{"formula": "ordered ScSb0.2P0.8", "sg": "Immm", "xc": "HSE12s", "D(E) averaged from about 0.2 eV below to about 0.2 eV above E_F [states/eV per atom]": 0.101}
{"formula": "NbRuB", "sg": "P-62m", "xc": "DFT (LDA)", "D(E) averaged from about 0.2 eV below to about 0.2 eV above E_F [states/eV per atom]": 0.629}
{"formula": "C15 ZrCr2", "xc": "LAK", "D(E) averaged from about 0.2 eV below to about 0.2 eV above E_F [states/eV per atom]": 0.571}
{"formula": "NbIrCo2", "sg": "P4/mmm", "case": "+1.6% equibiaxial strain in (110), other strain components zero", "xc": "r2SCAN+rVV10", "D(E) averaged from about 0.2 eV below to about 0.2 eV above E_F [states/eV per atom]": 0.686, "average Fermi velocity [10⁵ m/s]": 3.393, "total energy per atom referenced to zero strain [meV/atom]": 13.24, "average of the two in-plane principal stresses (tension taken as positive) [GPa]": 9.924}